* adsorbed AlClI on the Al/Cu-terminated (001) facet of the η2 phase of CuAl (lattice parameters a > c > b): RPBE//rev-vdW-DF2 (remark: the same calculation in rev-vdW-DF2 missed its lab check) formation energy relative to Al(s), HCl(g), HI(g) and H2(g) -2.56 eV
* hydroxylated monoclinic ZrO2(-111), with 2.3 terminal OH, 2.3 bridging OH and 2.3 H2O per nm², surface O atom (bonded to 3 Zr, and to Hf of the adsorbate; 1.7 Å below the adsorbate-free surface's top heavy atom) beside the adsorbed product of the step O-H* + Hf(NEtMe)4 → O-Hf(NEtMe)3* + HNEtMe, coverage 0.75 per nm²: r2SCAN on r2SCAN+rVV10 geometries (remark: the product may have lower forms) ground-state q_Bader(O) -1.35 e, Bader charge on O in the core-hole state, including the charge of the hole -0.83 e
* amorphous Ta2O5 with 4.7 OH groups/nm², N atom (in C4H12N2Ti; bonded to 2 C and Ti; one of 2 alike) of the adsorbed product of the step O-H* + O-Ti(NMe2)3* → (O)2Ti(NMe2)2* + HNMe2 (earlier: Ti(NMe2)4 binds at O-H and loses NMe2 as HNMe2), coverage 0.79 per nm²: PBEsol ΔSCF on r2SCAN+rVV10 geometries (remark: not checked against measurements; one small patch, and a learned potential made the glass; the surface is metastable, as it has a lower form; the product may have lower forms) N 1s photoemission binding-energy shift ΔEb from the N site bonded to 2 C and Ti in an isolated TDMAT molecule -0.52 eV
* rearranged form of amorphous SiO2 with OH, then modified (added HF: 2.8 per nm²), recoil ejection of SiF2 from the surface, kick along the outward normal to the group SiF2 as a whole, which has 2 Si-O bonds to the surface and whose Si lies 3.09 Å below the highest atom, 1.45 nm² cell at 0 K: HSE06 on r2SCAN geometries (remark: not checked against measurements; a learned potential made the glass) ΔE for removal of neutral SiF2 to infinity (all atoms frozen) 10.04 eV
* diamond-cubic Ge (Fd-3m, no. 227), C-vacancy complex (C_Ge–V_Ge), at the measured lattice, charge -2, spin 1, about Cs symmetry: HSE06 hybrid DFT total carbon spin population 0.62 electrons, total germanium spin population 1.38 electrons
* amorphous indium zinc oxide with an atomic In:Zn ratio of 2:1, O atom (bonded to 2 In and 2 Zn; 3.62 Å from the defect) at interstitial H (charge +1; as a hydroxyl; nearest metals In at 2.6 Å, In at 2.6 Å, In at 2.7 Å, Zn at 2.8 Å and Zn at 2.9 Å): LAK on r2SCAN geometries (remark: such values missed their lab check; a learned potential made the glass) NQCC C_Q for ¹⁷O 2.01 MHz
* wurtzite GaN, Os-for-Ga substitution, charge +3, spin 1, about C3v symmetry, nucleus: Ga with 4 N at 1.94 to 1.96 Å, 4.55 Å from the atom with the most spin, mean of 3 alike: HSE06 hybrid DFT (remark: the isotropic part lacks core polarization) ⁶⁹Ga principal hyperfine coupling constant (smallest in magnitude) -1.26 MHz, intermediate-magnitude principal value of the ⁶⁹Ga hyperfine tensor -1.36 MHz, ⁶⁹Ga principal hyperfine coupling constant (largest in magnitude) -1.78 MHz
* gas-phase protolysis Hf(N(CH3)2)3Cp + HCl → Hf(N(CH3)2)2CpCl + HN(CH3)2: PBE0-D3(BJ)//ωB97X-D3(BJ) (remark: the same calculation in ωB97M-V missed its lab check on transition metals' reaction enthalpies) ΔH_rxn at 298 K -117.0 kJ/mol